{"formula": "monoclinic KNa2PO2S2", "sg": "C2", "xc": "r2SCAN", "r2SCAN gap without the coupling [eV]": 4.03}
{"formula": "hexagonal scandium trialuminide (ScAl3)", "sg": "P6_3/mmc", "xc": "r2SCAN", "volume [Å³ per atom]": 17.1}